DFT results

one Bi atom on free-standing graphene with a divacancy | HSE06+rVV10 on r²SCAN+rVV10 geometries (remark: not checked against measurements; leaving the opening costs more) | penetration barrier through the sheet from the landing site: 2.31 eV
single gallium adatom on suspended monolayer WS2 (1H polytype) without defects | HSE06+rVV10 on r²SCAN+rVV10 geometries (remark: not checked against measurements) | penetration barrier through the sheet from the landing site: 5.56 eV
Sn adatom on a free-standing 1H-MoS2 monolayer with a nearest-neighbour S divacancy in the top layer | RPBE on r²SCAN+rVV10 geometries (remark: not checked against measurements; assumes that the spin changes freely) | ΔE‡ for downward passage through the sheet, relative to the landing site on the upper face: 5.05 eV | bottom-to-top penetration barrier (Eb) from the as-landed adsorbed state: 3.82 eV
one Cu atom on free-standing monolayer h-BN with a single B vacancy, at 6% biaxial tension | RPBE on r²SCAN+rVV10 geometries (remark: not checked against measurements; leaving the opening costs more) | penetration barrier through the sheet from the landing site: 0.21 eV
one Rh atom on free-standing pristine graphene, at 6% biaxial tension | HSE06+rVV10 on r²SCAN+rVV10 geometries (remark: not checked against measurements) | penetration barrier through the sheet from the landing site: 3.92 eV
single Pd atom on unsupported pristine trigonal-prismatic (1H) monolayer WSe2 at 4% equibiaxial tensile strain | rev-vdW-DF2 on r²SCAN+rVV10 geometries (remark: not checked against measurements) | penetration barrier through the sheet from the landing site: 2.22 eV
lone antimony atom on a free-standing one-layer 1H-NbS2 membrane with one missing S atom in the top face | RPBE on rev-vdW-DF2 geometries (remark: not checked against measurements) | ΔE‡ for downward passage through the sheet, relative to the landing site on the upper face: 4.10 eV | bottom-to-top penetration barrier (Eb) from the as-landed adsorbed state: 3.93 eV
Sb single atom + V_Se(top) in free-standing 1T-HfSe2 monolayer | RPBE on r²SCAN+rVV10 geometries (remark: not checked against measurements; may not be converged) | ΔE‡ for downward passage through the sheet, relative to the landing site on the upper face: 3.50 eV | bottom-to-top penetration barrier (Eb) from the as-landed adsorbed state: 1.28 eV
lone sodium atom on a free-standing one-layer 1T-PtS2 membrane with two S vacancies, one in each face and as near each other as possible | r²SCAN+rVV10 (remark: not checked against measurements; the empty opening is metastable) | penetration barrier through the sheet from the landing site: 2.54 eV
one Bi atom on free-standing monolayer 1H-MoTe2 with one Mo vacancy | r²SCAN+rVV10 (remark: not checked against measurements; a trap on the path costs more to leave; leaving the opening costs more) | penetration barrier through the sheet from the landing site: 1.24 eV
single Nb atom on a freestanding hexagonal-phase SiO2 bilayer, pristine | RPBE on r²SCAN+rVV10 geometries (remark: not checked against measurements) | penetration barrier through the sheet from the landing site: 1.18 eV | energy barrier for passing through the monolayer from its lowest-energy site: 1.85 eV
Ru adatom on free-standing graphene with a hexavacancy (one six-membered ring missing) whose 6 rim atoms are replaced by N | r²SCAN+rVV10 (remark: not checked against measurements; the atom falls into the opening, which then holds it; leaving the opening costs more) | penetration barrier through the sheet from the landing site: 0.00 eV
one Na atom on free-standing graphene with a four-atom hole (one C and its three neighbours) | RPBE on r²SCAN+rVV10 geometries (remark: not checked against measurements; leaving the opening costs more) | penetration barrier through the sheet from the landing site: 1.04 eV
Zr adatom on free-standing graphene with a hexavacancy (one six-membered ring missing) whose 6 rim atoms are replaced by O | r²SCAN+rVV10 (remark: not checked against measurements; the atom falls into the opening, which then holds it; a hop in from further out wasn't calculated; leaving the opening costs more) | penetration barrier through the sheet from the landing site: 0.00 eV
single V atom on freestanding graphene containing a V6 pore (one missing hexagon) | r²SCAN+rVV10 (remark: not checked against measurements; the atom falls into the opening, which then holds it; leaving the opening costs more) | penetration barrier through the sheet from the landing site: 0.00 eV
isolated Cu atom on free-standing monolayer octahedral (1T) PtSe2 with one Pt site vacant | r²SCAN+rVV10 (remark: not checked against measurements; may not be converged; a trap on the path costs more to leave; from below, a trap on the path costs more to leave; leaving the opening costs more; this method shows no barrier at that structure) | ΔE‡ for downward passage through the sheet, relative to the landing site on the upper face: -0.11 eV